transition-state theory on rev-vdW-DF2//r²SCAN+rVV10 (no better than guessing on published processes) gives the initial uptake of SiH3Cl with no inhibitor on Si0.5Ge0.5(100)-(2×1), with one H on each dimer atom versus amorphous SiO2 with 4.1 OH per nm² (precursor at 10 Pa) (remark: this method missed its lab check on sticking probabilities; first steps on ideal surfaces, not a film's selectivity; one patch of a glass that a learned potential made; the slab has a lower form; this approach missed its lab check on selectivity) a lg(uptake rate on H-terminated SiGe / uptake rate on SiO₂) at 400 °C of -4.1, a lg(uptake rate on H-terminated SiGe / uptake rate on SiO₂) at 500 °C of -3.4 and a lg(uptake rate on H-terminated SiGe / uptake rate on SiO₂) at 600 °C of -2.8.